Formula	System	Functional	Remark	Mean Bader charge after the modification (surface Mo bonded to 1 H of the added atoms) [e]
monolayer MoS2 with 5.7 H per nm² adsorbed	periodic surface cell, 1.40 nm² in area	r²SCAN+rVV10	a rebuilt layer, which a real surface needn't reach; its electronic state is in doubt	1.23